We ran MACE-MPA-0 (machine-learned potential) on a (001)-oriented surface of gallium bismuthide [P4/nmm, No. 129] (18.8 Å film) and found that its surface energy is 0.12 J/m².